{"formula": "tetragonal ordered Mg₀.₅Zn₀.₅Sc", "sg": "P4mm", "case": "Zn-site Ga, sublattice concentration 1/8", "xc": "HISS", "DOS near EF (about ±0.4 eV) [states/eV per atom]": 0.556}
{"formula": "tetragonal Sr-Ir-Sn compound Sr₃Ir₄Sn₄", "sg": "I-42m", "xc": "DFT-HSE06", "DOS near EF (about ±0.4 eV) [states/eV per atom]": 0.413}
{"formula": "cubic Fe₁₁Si₅ (iron silicide)", "sg": "Pm-3m", "case": "Fe-site Pt (next to 3 Fe and 5 Si), sublattice concentration 1/22", "xc": "DFT-PBEsol", "DOS near EF (about ±0.4 eV) [states/eV per atom]": 0.745, "spin polarisation near the Fermi level [%]": 32.67, "total magnetization of the cell [μB]": 26.47, "maximum site-projected spin moment [μB]": 2.621}
{"formula": "rhombohedral Mg-Au-Zn compound Mg₂AuZn₃", "sg": "R-3m", "xc": "DFT (LDA)", "DOS near EF (about ±0.4 eV) [states/eV per atom]": 0.256}
{"formula": "tetragonal In-Sn-Bi compound In₉Sn₂Bi", "sg": "P4/mmm", "case": "neutral Sn-on-In antisite (site 3 of 4), 24-atom host supercell", "xc": "DFT-PBEsol", "DOS near EF (about ±0.4 eV) [states/eV per atom]": 0.506}
{"formula": "tetragonal Ta-Ni-Al compound Ta₄NiAl", "sg": "P4/mcc", "case": "Al-site Ge, sublattice concentration 1/4", "xc": "r2SCAN+SOC", "DOS near EF (about ±0.4 eV) [states/eV per atom]": 0.665}
{"formula": "tetragonal ordered Hf₁.₅Zr₀.₅Rh", "sg": "P4mm", "case": "Hf-site Ta (next to 5 Hf, 4 Rh and 4 Zr), sublattice concentration 1/12", "xc": "DFT (LDA)", "DOS near EF (about ±0.4 eV) [states/eV per atom]": 0.760}
{"formula": "tetragonal Sc-Co-Pt compound ScCoPt₂", "sg": "P4/mmm", "xc": "SOGGA11", "DOS near EF (about ±0.4 eV) [states/eV per atom]": 0.963, "spin polarisation near the Fermi level [%]": -65.28, "maximum site-projected spin moment [μB]": 1.532}
{"formula": "TaMoS3Se", "sg": "R3m", "xc": "vdW-DF3-opt1", "remark": "doubtful: the cells may differ in a second way, such as a distortion that only some of them made, so their differences needn't come from the stated change", "DOS near EF (about ±0.4 eV) [states/eV per atom]": 0.375}
{"formula": "tetragonal VTa₂NbC₄ (vanadium tantalum niobium carbide)", "sg": "I-4m2", "case": "neutral Nb monovacancy, 32-atom host supercell", "xc": "DFT-HSE06", "DOS near EF (about ±0.4 eV) [states/eV per atom]": 0.267}
{"formula": "tetragonal Ca₂ZrPt₃Ge₄ (calcium zirconium platinum germanide)", "sg": "P-4m2", "case": "Ge-site As (site 2 of 3), x_As = 12.5%", "xc": "TPSS", "DOS near EF (about ±0.4 eV) [states/eV per atom]": 0.436}
{"formula": "Ca5Y3S8", "sg": "R-3m", "case": "Hf substituting for Ca (site 1 of 3), 1 in 10", "xc": "DFT-HSE06", "DOS near EF (about ±0.4 eV) [states/eV per atom]": 0.298}
{"formula": "tetragonal Nb-Pd-Al compound NbPd₂Al₃", "sg": "P4/mmm", "case": "Nb-site Mn, sublattice concentration 1/4", "xc": "DFT-r2SCAN", "DOS near EF (about ±0.4 eV) [states/eV per atom]": 0.351, "spin polarisation near the Fermi level [%]": -3.64, "total magnetization of the cell [μB]": 3.174, "maximum site-projected spin moment [μB]": 3.688}
{"formula": "monoclinic Au-Cu-Sn compound AuCu₆Sn₅", "sg": "Pm", "case": "Sn-site In (site 4 of 5), sublattice concentration 1/10", "xc": "r2SCAN+SOC", "DOS near EF (about ±0.4 eV) [states/eV per atom]": 0.350}
{"formula": "AlB2-type CrB₂", "case": "Cr-site Sc, sublattice concentration 1/8", "xc": "HISS", "DOS near EF (about ±0.4 eV) [states/eV per atom]": 0.161, "spin polarisation near the Fermi level [%]": 3.50, "total magnetization of the cell [μB]": 16.06, "maximum site-projected spin moment [μB]": 2.591}
{"formula": "D03 Fe₃Al", "case": "Al-site Sb, sublattice concentration 1/8", "xc": "DFT-r2SCAN", "DOS near EF (about ±0.4 eV) [states/eV per atom]": 0.775, "spin polarisation near the Fermi level [%]": -55.16, "maximum site-projected spin moment [μB]": 2.688}
{"formula": "monoclinic Hf-Cu-Zn compound Hf₃CuZn₈", "sg": "Cm", "xc": "SOGGA", "DOS near EF (about ±0.4 eV) [states/eV per atom]": 0.610}
{"formula": "orthorhombic Zr₄InN₂ (zirconium indium nitride)", "sg": "Cmcm", "case": "In-site Cd, sublattice concentration 1/4", "xc": "TM", "DOS near EF (about ±0.4 eV) [states/eV per atom]": 0.391}
{"formula": "cubic YCu₆O₈Cl", "sg": "Fm-3m", "case": "neutral native Y interstitial, 32-atom host supercell", "xc": "DFT-PBEsol", "DOS near EF (about ±0.4 eV) [states/eV per atom]": 0.389}
{"formula": "Y4Sb3S", "sg": "Cmmm", "xc": "DFT-PBEsol", "DOS near EF (about ±0.4 eV) [states/eV per atom]": 0.280}
{"formula": "cubic CuIn₄AlO₈ (copper indium aluminum oxide)", "sg": "F-43m", "case": "neutral Cu-on-In antisite, 28-atom host supercell", "xc": "DFT-HSE06", "DOS near EF (about ±0.4 eV) [states/eV per atom]": 0.085, "spin polarisation near the Fermi level [%]": -91.29, "total magnetization of the cell [μB]": 2.032, "maximum site-projected spin moment [μB]": 0.712}
{"formula": "tetragonal ZrNi₂Ge₃ (zirconium nickel germanide)", "sg": "I4/mmm", "case": "Ge-site Si (7-fold site), sublattice concentration 1/12", "xc": "DFT-r2SCAN", "DOS near EF (about ±0.4 eV) [states/eV per atom]": 0.388}
{"formula": "monoclinic W₃GaAl₃Ge₂ (tungsten gallium aluminum germanide)", "sg": "C2", "case": "neutral C interstitial, 27-atom host supercell", "xc": "vdW-DF3-opt1", "DOS near EF (about ±0.4 eV) [states/eV per atom]": 0.386}
{"formula": "TaWMo3N5", "sg": "P3m1", "case": "Mn substituting for W, 1 in 4", "xc": "DFT-HSE06", "DOS near EF (about ±0.4 eV) [states/eV per atom]": 0.360, "spin polarisation near the Fermi level [%]": -0.86, "maximum site-projected spin moment [μB]": 3.970}
{"formula": "WTlO4", "sg": "Cmmm", "xc": "DFT-HSE06", "DOS near EF (about ±0.4 eV) [states/eV per atom]": 0.216}
{"formula": "trigonal Sc₆PtTe₂ (scandium platinum telluride)", "sg": "P31m", "case": "neutral Pt-on-Sc antisite (11-fold site), 27-atom host supercell", "xc": "HSE12s", "DOS near EF (about ±0.4 eV) [states/eV per atom]": 0.665}
{"formula": "tetragonal Ru-Rh-Ni-Al compound RuRh₂NiAl₄", "sg": "P4mm", "xc": "DFT-HSE06", "DOS near EF (about ±0.4 eV) [states/eV per atom]": 0.189}
{"formula": "orthorhombic Sc₂ZrCoCu₂Al₃", "sg": "Amm2", "case": "neutral Sc monovacancy, 36-atom host supercell", "xc": "DFT-HSE06", "DOS near EF (about ±0.4 eV) [states/eV per atom]": 0.606}
{"formula": "tetragonal Mn-Cu-Ga compound MnCu₂Ga", "sg": "P4/mmm", "case": "neutral Mn-on-Cu antisite, 32-atom host supercell", "xc": "r2SCAN+rVV10", "DOS near EF (about ±0.4 eV) [states/eV per atom]": 0.390, "spin polarisation near the Fermi level [%]": -7.30, "total magnetization of the cell [μB]": 4.065, "maximum site-projected spin moment [μB]": 3.730}
{"formula": "Li2NiO6I", "sg": "R3", "xc": "DFT-HSE06", "DOS near EF (about ±0.4 eV) [states/eV per atom]": 0.198, "spin polarisation near the Fermi level [%]": 99.72, "maximum site-projected spin moment [μB]": 1.248}
{"formula": "monoclinic Mo₃VS₇Te", "sg": "Pm", "case": "S-site Sb (site 7 of 7), sublattice concentration 1/14", "xc": "optB88-vdW", "DOS near EF (about ±0.4 eV) [states/eV per atom]": 0.362}
{"formula": "cubic Ca₃GaN (calcium gallium nitride)", "sg": "Pm-3m", "case": "N-site P, sublattice concentration 1/7", "xc": "DFT-HSE06", "remark": "doubtful: the average over energy may be far from the value at the Fermi level itself, and can even change the other way", "DOS near EF (about ±0.4 eV) [states/eV per atom]": 0.506}